Computed values

1. HfSiO4 [I41/amd], B on Si's site next to La on Hf's site, charge 0, atom: B with 4 O at 1.38 to 1.58 Å, part of the defect: HSE06 ΔSCF on r²SCAN geometries (remark: such values missed their lab check, which had only other elements) ΔEB(B 1s) relative to B_Si (q = -1) 1.20 eV
2. clean α-Al₂O₃(0001) surface, B atom (bonded to 3 C, and to O of the surface) of intact adsorbed BMe3, surface coverage 0.73 nm⁻²: HSE06 ΔSCF on r²SCAN+rVV10 geometries (remark: not checked against measurements) core-level B 1s binding-energy shift (relative to B bonded to 3 C in gaseous BMe3) -0.87 eV
3. h-BN [P63/mmc], B on N's site next to a vacancy of N, at the measured lattice, charge +1, atom: B with 2 N at 1.37 to 1.38 Å, 1.6 Å from the defect: r²SCAN ΔSCF (remark: such values missed their lab check, which had only other elements) ΔBE(B 1s) vs. defect-free bulk 1.94 eV, initial-state contribution to the B 1s core-level shift relative to the perfect crystal 2.92 eV, ΔEB(B 1s) due to final-state effects (vs. the pristine host) -0.98 eV